According to r²SCAN, the (110) surface of Y2NiRh (Fm-3m) (no spin) has an electron work function of 3.32 eV.
According to r²SCAN, ordered Mg$_{0.5}$Cd$_{0.5}$ (P$\bar{6}$m2) (ISPIN = 1) has a G of 20.5 GPa and a tensile modulus of 53.9 GPa.
Measurements on MgTe (phase not stated) find a band gap of 3.6 eV. According to HSE, magnesium telluride (MgTe) (R$\bar{3}$m) has a theoretical energy gap of 1.73 eV.
At the r²SCAN level, InAlO$_{3}$ (P6$_{3}$/mmc) (remark: without LO-TO splitting) shows a maximum zone-center phonon frequency (no LO-TO splitting) of 783 cm^-1.
According to vdW-DF-cx, ScAsSe$_{3}$ (R3m) has a net magnetic moment μ of 0.00 μB per atom.
At the r²SCAN level, Ti3W2MoC6 (R-3m) shows a compression modulus of 325 GPa.
At the an independent-particle absorption spectrum (r2SCAN+U, shifted to G0W0's gap) level, bismuth chromite (BiCrO$_{3}$) (R3c) (gap: G0W0, wavelength: 193, thickness: 500) shows a theoretical absorption onset offset E$_{onset}$ − E$_{g}$ of 0.16 eV, a RI at 193 nm of 2.20 and an optical anisotropy Δn (193 nm) of 0.223.
At the r²SCAN level, SrTh$_{2}$GeNb$_{2}$O$_{12}$ (C2/c) shows a compression modulus of 146 GPa.